Simulation summary

With LAK ΔSCF on r2SCAN geometries, we obtain for a Zn atom (neighbours O at 1.90, 1.98 and 2.04 Å; H at 1.74 Å; nearest metal Ga at 2.85 Å; 1.74 Å from the defect) at an O vacancy holding one H (charge +1; as H on metal; the missing O was bonded to 2 In and 1 Zn; nearest metals Zn at 1.8 Å, In at 2.1 Å, In at 2.1 Å, Ga at 3.3 Å and Zn at 3.5 Å) in amorphous InGaZnO4 generated with a cooling rate of 3 K/ps (remark: not checked against measurements; a learned potential made the glass; without the cell's charged background, about 0.2 eV higher per unit of positive charge) a Zn 2p binding energy relative to the average for zinc in the defect-free film of 0.73 eV.